At the r²SCAN level, tetragonal Ta2AuAl (I4/mmm, tetragonal) shows a volume of 17 Å^3/atom. According to r²SCAN, monoclinic Y2Fe2Ga (P2/m, monoclinic) has a volume of 19 Å^3/atom. At the GGA-PBEsol level, the (010) surface of Sc2MnFeCGe2 (Cm) (5.5 Å film) shows a vacuum work function of 4.1 eV. At the HSE06+D3(BJ) level, monoclinic Ta4SeS11 (Pm, monoclinic) shows a calculated VBM–CBM gap of 0.4 eV. According to GGA-PBEsol, orthorhombic AgCu6 (Immm, orthorhombic) (remark: without LO-TO splitting) has an ω_max(Γ) of 247 cm⁻¹. According to SevenNet-0 (machine-learned potential), orthorhombic ScIrAl2 (Cmcm, orthorhombic) (remark: without LO-TO splitting) has an ω_max(Γ) of 341 cm⁻¹. When NbAl3 (phase not stated) is measured, the band gap is 0 eV (metallic, no gap). At the rev-vdW-DF2 level, D022 NbAl3 (I4/mmm, tetragonal) shows a calculated VBM–CBM gap of 0.0 eV. At the r²SCAN level, a substitutional Cr impurity at the Nb site (CrNb) in cubic double perovskite Sr2AlNbO6 (1 in 4) (remark: doubtful: the run may have ended in a false, metastable or unconverged electronic or spin state) shows a calculated largest eigenvalue gap in the neighborhood of the Fermi level of 1.455 eV and a calculated ε(lowest unoccupied) − ε(highest occupied) of 0.000 eV. According to HSE, the (10-10) surface plane of hexagonal Pd6Sn2Si (P-62m, hexagonal) (12.0 Å film) has a calculated VBM–CBM gap of 0.0 eV. At the mBEEF level, a substitutional Ag impurity at the Zr site (AgZr) in monoclinic ZrGeO4 (C2/c, monoclinic) (1 in 4) shows a calculated largest eigenvalue gap in the neighborhood of the Fermi level of 3.627 eV and a calculated ε(lowest unoccupied) − ε(highest occupied) of 0.224 eV. At the r2SCAN+SOC level, tetragonal ZrTa2N (P4/nmm, tetragonal) shows a density of states N(E) averaged over approximately E_F ± 0.2 eV of 0.611 states/eV per atom. At the r2SCAN+SOC level, the (100) surface plane of tetragonal CaMgIn (P4/nmm, tetragonal) (8.9 Å film) shows a density of states N(E) averaged over approximately E_F ± 0.2 eV of 0.507 states/eV per atom. At the HSE level, a neutral I vacancy (site 1 of 3) in a sheet of HgI2 (24-atom cell) shows a calculated largest eigenvalue gap in the neighborhood of the Fermi level of 2.637 eV and a calculated ε(lowest unoccupied) − ε(highest occupied) of 0.000 eV. According to optB88-vdW, the (100) surface plane of monoclinic In5P3As2 (C2, monoclinic) (18.8 Å film) has a conduction band minimum below the vacuum level of 3.8 eV. According to DFT-LDA, the (110) surface of HC2N3 (Cmc21) (7.7 Å film) (remark: doubtful: it includes the strain energy of another functional's geometry) has a surface energy σ of 0.7 J m-2. According to PET-MAD-S 1.6 (machine-learned potential), tetragonal LaPtPdAl2 (P4/nmm, tetragonal) has a volume of 20 Å^3/atom. At the PET-OMat-S (machine-learned potential) level, cubic Co4InS8 (F-43m, cubic) shows a volume of 18 Å^3/atom. According to r²SCAN, tetragonal MgCuO2 (P4/mmm, tetragonal) has a volume of 9 Å^3/atom. According to MS-PBEl, the (001) surface of FeAl (Imma) (16.3 Å film) has a vacuum work function of 4.3 eV. According to HSE06+D3, monoclinic GeAsSe (C2/m, monoclinic) has a calculated direct band gap of 1.361 eV. According to r2SCAN+D3(BJ), the (010) surface of CdSiPAs (Cc) (8.1 Å film) has a calculated direct band gap of 1.061 eV. At the r²SCAN level, a thin film exposing the (100) face of HfWTi2O8 (about 10 Å thick ({100} on the underlying tetragonal axes), with S for the outermost O) shows a conduction band minimum below the vacuum level of 5.6 eV. According to GGA-PBEsol, monoclinic FeCo2 (C2/m, monoclinic) has a volume of 11 Å^3/atom. According to AM05, a neutral As vacancy defect (VAs) in orthorhombic InGa3P3As (Amm2, orthorhombic) (32-atom cell, from the pure elements) (remark: doubtful: it includes the strain energy of another functional's geometry) has a defect formation enthalpy ΔH_f of 3.4 eV. At the GGA-PBEsol level, the (110) surface plane of orthorhombic CoNiSi (Pnma, orthorhombic) (7.3 Å film) shows a density of states N(E) averaged over approximately E_F ± 0.2 eV of 0.936 states/eV per atom, a near-E_F spin polarization of -15.35 % and a maximum spin magnetic moment on a single atom of 1.175 Bohr magnetons. At the r2SCAN+SOC level, the (110) surface of Y4HfN5 (I4/m) (10.7 Å film) shows a calculated VBM–CBM gap of 0.0 eV. According to PET-OMat-S (machine-learned potential), orthorhombic Rb2CuAuI2Br4 (Fmmm, orthorhombic) (remark: doubtful: the cell and its end members may not have kept one structure) has an alloy formation enthalpy from the I4/mmm parent compounds Rb2CuAuI6 and Rb2CuAuBr6 of -3.728 meV atom⁻¹. According to rMS-RPBEl, a sheet of AlOCl (Pca21) (2 layers) has a conduction band minimum below the vacuum level of 3.2 eV. At the vdW-DF2 level, Cu substituting for Ni (site 2 of 7) in PtNi7Ge5Si3 (Pm) (1 in 14) shows a density of states N(E) averaged over approximately E_F ± 0.4 eV of 0.324 states/eV per atom. At the r²SCAN level, a thin film exposing the (111) face of TaRh3 (about 11 Å thick, with Pd for the outermost Rh) shows a vacuum work function of 5.1 eV. At the HSE level, a neutral Mg-on-Pt antisite in MgZr3Pt2PdAl2 (Cm) (27-atom cell) shows a density of states N(E) averaged over approximately E_F ± 0.4 eV of 0.398 states/eV per atom. At the GGA-PBEsol level, a neutral H interstitial in MgCd2SeTe2 (P3m1) (36-atom cell, from the pure elements) shows a defect formation enthalpy ΔH_f of 1.5 eV.